Simulation summary

HSE06 hybrid DFT run on TiZrThO6 (Cm) (remark: doubtful: it includes the strain energy of another functional's geometry) finished: enthalpy of mixing ΔH_mix from the C2/m end members ThTi2O6 and ThZr2O6 = 12.75 meV per atom